DFT results

crystal & space group & case & theory & remark & result & lab value \\
\hline
cesium sodium indium chloride & Fm-3m, cubic & (110) facet, 7.4-Å-thick slab & PET-OMat-S (machine-learned potential) & - & surface energy 0.16 J/m² & - \\
potassium chloroaurate & P21/c, monoclinic & Au-site Zn (Zn_Au) (site 2 of 2), 1 of 4 replaced & DFT-PBEsol & - & net spin moment of the cell 1 μB; largest spin moment on one atom 0.095 μB & - \\
GaB2As3 & Cm, monoclinic & - & HSE06@PBE & - & calculated widest gap near the Fermi level 1.248 eV; calculated gap between filled and empty levels 1.248 eV & - \\
rocksalt hafnium(III) nitride & Fm-3m, cubic & (110) facet, 14.5-Å-thick slab & DFT-PBE & - & work function 3.70 eV & HfN (Fm-3m): work function 3.7 eV \\
Si3C2Ge & I-4m2 & - & DFT-r2SCAN & - & lattice constant a 3.286 Å; lattice constant c 14.67 Å; density 3.793 g/cm³; mean distance to the nearest neighbour 1.999 Å; shortest distance between two atoms 1.940 Å & - \\
BST 50/50 & Cm, monoclinic & O-site N (N_O) (site 4 of 4), doped with 8.33% nitrogen & DFT-PBE & doubtful & largest spin moment on one atom 0.499 μB & - \\
silicon(IV) oxide & P213, cubic & neutral O vacancy (V_O) (site 1 of 2), 24-atom supercell, Si-rich conditions & DFT-r2SCAN & - & formation energy 1.12 eV & - \\
intermetallic CoNiCu & C2/m, monoclinic & (100) facet, 6.1-Å-thick slab & DFT-PBEsol & - & magnetic moment 0.78 μB per atom & - \\
rhombohedral boron nitride & - & atomically thin sheet, 4-layer & MS2 & doubtful & ionization energy 5.93 eV & - \\
intermetallic Fe2PtPd & P4/mmm, tetragonal & - & DFT-PBE & - & bulk modulus 184 GPa & - \\
lead germanide (PbGe) & F-43m, cubic & - & PET-OMat-S (machine-learned potential) & - & formation energy 0.25 eV per atom & - \\
Zn2AsBr & R3m, rhombohedral & (11-20) facet, 8.1-Å-thick slab & DFT-HSE06 & - & ionization energy 5.68 eV & - \\